Simulation summary

scalar-relativistic r²SCAN gives an isolated neutral Ca–Co atom pair (spin-polarized (unrestricted), lowest state found) a number of unpaired electrons (nα − nβ) at r = 1.8 Å of 1.

scalar-relativistic Hartree-Fock gives an isolated neutral Ni–Cd atom pair (spin-polarized (unrestricted), lowest state found) (remark: unlike r2SCAN's) a number of unpaired electrons (nα − nβ) at r = 0.3 Å of 2, a number of unpaired electrons (nα − nβ) at r = 0.8 Å of 2, a number of unpaired electrons (nα − nβ) at r = 1.2 Å of 2, a number of unpaired electrons (nα − nβ) at r = 1.5 Å of 2, a number of unpaired electrons (nα − nβ) at r = 1.6 Å of 2 and a number of unpaired electrons (nα − nβ) at r = 1.8 Å of 2.

scalar-relativistic r²SCAN gives an isolated neutral Cu–Tc atom pair (spin-polarized (unrestricted), lowest state found) a number of unpaired electrons (nα − nβ) at r = 0.3 Å of 2, a number of unpaired electrons (nα − nβ) at r = 0.35 Å of 2, a number of unpaired electrons (nα − nβ) at r = 0.4 Å of 0.00, a number of unpaired electrons (nα − nβ) at r = 0.45 Å of 0.00, a number of unpaired electrons (nα − nβ) at r = 0.5 Å of 2 and a number of unpaired electrons (nα − nβ) at r = 0.6 Å of 2.

scalar-relativistic r²SCAN predicts that an isolated neutral Nb–Pd atom pair (spin-polarized (unrestricted), lowest state found) (remark: spin-contaminated, so the true ground state's may differ) has a number of unpaired electrons (nα − nβ) at r = 0.45 Å of 1.